Calculated properties

Calculations on Si at the As position (next to 1 Al and 3 Ga) in gallium aluminum arsenide GaAl2As3 (P3m1, #156) (1 out of 12) with DFT-r2SCAN yield an a of 4.003 Å, a unit cell dimension c of 9.868 Å, a ⟨d⟩ from the doped site to its 4 NNs of 2.419 Å and a relative change in volume per atom of -0.077 %.
Calculations on the (100) surface of Cs2TiClBr5 (I4mm) (7.5 Å film) with DFT (LDA) (remark: doubtful: it includes the strain energy of another functional's geometry) yield a surface formation energy of 0.13 J/m².